DFT results

- Fe adatom at a close-packed Ta(110) step: r2SCAN+rVV10 (remark: this method missed its lab check on barriers; the slab's magnetism may be an artefact) descent saddle-point energy for the hop mechanism, relative to the upper-edge adsorption site 1.238 eV, interlayer diffusion barrier by the exchange (push-out) mechanism, from the upper step edge 0.663 eV